Calculations on one Y atom on free-standing monolayer 1T-PtSe2 with one Pt vacancy with RPBE on r²SCAN+rVV10 geometries (remark: the same calculation in r2SCAN+rVV10 missed its lab check; the atom pulls one of the sheet's from its place; a much deeper state that heals the lattice may be missing; a lower state that displaces an atom of the sheet isn't counted) yield an E_bind at the most favourable binding site, free-atom reference, positive when bound of 7.97 eV and an energy of the most strongly bound site measured from the adatom state on the pristine sheet of -4.43 eV.
With rev-vdW-DF2 on r²SCAN+rVV10 geometries, we obtain for one Pt atom on free-standing monolayer h-BN with a six-atom hole (one ring) (remark: the same calculation in r2SCAN+rVV10 missed its lab check) an E_bind at the most favourable binding site, free-atom reference, positive when bound of 7.28 eV and an energy of the most strongly bound site measured from the adatom state on the pristine sheet of -5.49 eV.
With r²SCAN+rVV10, we obtain for single tin adatom on suspended monolayer WS2 (1H polytype) without defects (remark: this method missed its lab check) an E_bind at the most favourable binding site, free-atom reference, positive when bound of 1.01 eV, a transition-state energy for penetration relative to the free atom of 6.27 eV, a formation energy at the most stable site, referenced to bulk Sn of 2.38 eV and a transition-state energy for passing through the sheet, relative to bulk Sn of 9.66 eV.
Calculations on Ni single atom on defective free-standing 1H-MoS2 monolayer with a four-atom vacancy (1 Mo + 3 neighbouring S) cut from the upper side with HSE06+rVV10 on r²SCAN+rVV10 geometries (remark: the same calculation in r2SCAN+rVV10 missed its lab check) yield an E_bind at the most favourable binding site, free-atom reference, positive when bound of 4.54 eV and an energy of the most strongly bound site measured from the adatom state on the pristine sheet of -2.24 eV.
With HSE06+rVV10 on r²SCAN+rVV10 geometries, we obtain for single Al atom on freestanding pristine monolayer GaSe (remark: the same calculation in r2SCAN+rVV10 missed its lab check; may not be converged) an E_bind at the most favourable binding site, free-atom reference, positive when bound of 0.85 eV.
With r²SCAN+rVV10, we obtain for single Al atom on defective monolayer h-BN (free-standing, 4-atom vacancy: one N and its three first neighbours) (remark: this method missed its lab check) an E_bind at the most favourable binding site, free-atom reference, positive when bound of 9.00 eV, a formation energy at the most stable site, referenced to bulk Al of -5.27 eV and an energy of the most strongly bound site measured from the adatom state on the pristine sheet of -8.70 eV.
With RPBE on r²SCAN+rVV10 geometries, we obtain for one Sr adatom on unsupported monolayer graphene bearing a divacancy in the 555-777 configuration (remark: the same calculation in r2SCAN+rVV10 missed its lab check) an E_bind at the most favourable binding site, free-atom reference, positive when bound of 2.24 eV, a transition-state energy for penetration relative to the free atom of 7.17 eV, an energy of the most strongly bound site measured from the adatom state on the pristine sheet of -1.88 eV and a relative energy of the pass-through transition state (zero: adatom on pristine sheet) of 7.53 eV.
With PBEsol on rescaled r²SCAN geometries, we obtain for interstitial H paired with interstitial N in Mo (molybdenum) (Im-3m) (108-site supercell, 2.09 Å apart, sharing 1 host neighbour, H beside 4 Mo, N beside 4 Mo) (remark: not checked against measurements; the interaction reaches far, so further shells and periodic images may matter) a binding energy E_b (positive values indicate an attractive interaction) of -0.341 eV.
Calculations on Sb single atom on defective free-standing 1H-MoSe2 monolayer with one missing Mo atom with RPBE on r²SCAN+rVV10 geometries (remark: the same calculation in r2SCAN+rVV10 missed its lab check) yield an E_bind at the most favourable binding site, free-atom reference, positive when bound of 3.09 eV and an energy of the most strongly bound site measured from the adatom state on the pristine sheet of -3.16 eV.
Calculations on lone potassium atom on a free-standing one-layer 1H-WSe2 membrane with a small pore of two neighbouring missing Se columns with r²SCAN+rVV10 (remark: this method missed its lab check) yield an E_bind at the most favourable binding site, free-atom reference, positive when bound of 2.75 eV, a transition-state energy for penetration relative to the free atom of -0.59 eV, a formation energy at the most stable site, referenced to bulk K of -1.83 eV, a transition-state energy for passing through the sheet, relative to bulk K of 0.33 eV, an energy of the most strongly bound site measured from the adatom state on the pristine sheet of -1.53 eV and a relative energy of the pass-through transition state (zero: adatom on pristine sheet) of 0.63 eV.
With r²SCAN+rVV10, we obtain for one Mn adatom on unsupported monolayer graphene bearing a divacancy in the 555-777 configuration (remark: this method missed its lab check) an E_bind at the most favourable binding site, free-atom reference, positive when bound of 1.76 eV, a formation energy at the most stable site, referenced to bulk Mn of 1.69 eV and an energy of the most strongly bound site measured from the adatom state on the pristine sheet of -1.35 eV.
Calculations on a single Nb adatom on suspended graphene with a six-atom vacancy formed by removing one hexagonal ring with rev-vdW-DF2 on r²SCAN+rVV10 geometries (remark: the same calculation in r2SCAN+rVV10 missed its lab check) yield an E_bind at the most favourable binding site, free-atom reference, positive when bound of 10.29 eV and an energy of the most strongly bound site measured from the adatom state on the pristine sheet of -8.82 eV.
With rev-vdW-DF2 on r²SCAN+rVV10 geometries, we obtain for one tin atom on an unsupported, defect-free monolayer of 1T-SnS2 (remark: the same calculation in r2SCAN+rVV10 missed its lab check; may not be converged) an E_bind at the most favourable binding site, free-atom reference, positive when bound of 2.74 eV.
Calculations on Hf adatom on free-standing graphene with a hexavacancy (one six-membered ring missing) whose 6 rim atoms are replaced by N with HSE06+rVV10 on r²SCAN+rVV10 geometries (remark: the same calculation in r2SCAN+rVV10 missed its lab check) yield an E_bind at the most favourable binding site, free-atom reference, positive when bound of 7.88 eV and an energy of the most strongly bound site measured from the adatom state on the pristine sheet of -6.25 eV.
With RPBE on rescaled r²SCAN geometries, we obtain for the substitutional Al-Al pair on Ir sites in Ir (iridium) (Fm-3m) (108-site supercell, 3.83 Å apart, on lattice sites 3.85 Å apart, sharing 4 host neighbours) (remark: the same calculation in r2SCAN missed its lab check on indium's pairs in Cu and Ag) a binding energy E_b (positive values indicate an attractive interaction) of -0.119 eV.
With RPBE on rev-vdW-DF2 geometries, we obtain for Ag adatom on free-standing 1L 1H-TaS2 with one top-face S atom exchanged for O (remark: the same calculation in r2SCAN+rVV10 missed its lab check) an E_bind at the most favourable binding site, free-atom reference, positive when bound of 1.43 eV, a transition-state energy for penetration relative to the free atom of 2.65 eV, an energy of the most strongly bound site measured from the adatom state on the pristine sheet of -0.08 eV and a relative energy of the pass-through transition state (zero: adatom on pristine sheet) of 4.01 eV.
Calculations on one Sn atom on free-standing graphene with a divacancy with RPBE on r²SCAN+rVV10 geometries (remark: the same calculation in r2SCAN+rVV10 missed its lab check) yield an E_bind at the most favourable binding site, free-atom reference, positive when bound of 2.27 eV and an energy of the most strongly bound site measured from the adatom state on the pristine sheet of -2.29 eV.
With rev-vdW-DF2 on r²SCAN+rVV10 geometries, we obtain for one Li atom on free-standing monolayer 1T-HfSe2 with one Se vacancy in the upper face (remark: the same calculation in r2SCAN+rVV10 missed its lab check; a site away from the opening is lower) an E_bind at the most favourable binding site, free-atom reference, positive when bound of 2.43 eV and an energy of the most strongly bound site measured from the adatom state on the pristine sheet of 0.24 eV.
With r²SCAN+rVV10, we obtain for single strontium adatom on suspended monolayer MoSe2 (1H polytype) without defects (remark: this method missed its lab check) an E_bind at the most favourable binding site, free-atom reference, positive when bound of 1.46 eV, a transition-state energy for penetration relative to the free atom of 3.86 eV, a formation energy at the most stable site, referenced to bulk Sr of 0.52 eV and a transition-state energy for passing through the sheet, relative to bulk Sr of 5.84 eV.
With RPBE on rescaled r²SCAN geometries, we obtain for the substitutional-interstitial Zn-O pair (Zn on the Cu site) in Cu (copper) (Fm-3m) (108-site supercell, 3.16 Å apart, sharing 3 host neighbours, O beside 6 Cu) (remark: not checked against measurements) a binding energy E_b (positive values indicate an attractive interaction) of 0.019 eV.
With RPBE on r²SCAN+rVV10 geometries, we obtain for one Cr atom on a free-standing graphene membrane with a F-terminated nanopore made by removing one six-membered ring, with 6 rim atoms bearing one F each (remark: the same calculation in r2SCAN+rVV10 missed its lab check; a lower state that displaces an atom of the sheet isn't counted) an E_bind at the most favourable binding site, free-atom reference, positive when bound of 0.04 eV and an energy of the most strongly bound site measured from the adatom state on the pristine sheet of -0.08 eV.
With HSE06+rVV10 on r²SCAN+rVV10 geometries, we obtain for one Ru adatom on free-standing monolayer 1H-MoS2 with three vacant S columns around one ring (remark: the same calculation in r2SCAN+rVV10 missed its lab check) an E_bind at the most favourable binding site, free-atom reference, positive when bound of 5.44 eV, a transition-state energy for penetration relative to the free atom of -4.30 eV, an energy of the most strongly bound site measured from the adatom state on the pristine sheet of -2.95 eV and a relative energy of the pass-through transition state (zero: adatom on pristine sheet) of -1.81 eV.
With RPBE on r²SCAN+rVV10 geometries, we obtain for one Na atom on free-standing pristine monolayer 1H-MoS2, at 6% biaxial tension (remark: the same calculation in r2SCAN+rVV10 missed its lab check) an E_bind at the most favourable binding site, free-atom reference, positive when bound of 1.73 eV and a transition-state energy for penetration relative to the free atom of 2.80 eV.
With RPBE on r²SCAN+rVV10 geometries, we obtain for single Ir atom on freestanding graphene containing a C monovacancy at 6% biaxial tension (remark: the same calculation in r2SCAN+rVV10 missed its lab check) an E_bind at the most favourable binding site, free-atom reference, positive when bound of 9.78 eV, a transition-state energy for penetration relative to the free atom of -8.55 eV, an energy of the most strongly bound site measured from the adatom state on the pristine sheet of -8.62 eV and a relative energy of the pass-through transition state (zero: adatom on pristine sheet) of -7.39 eV.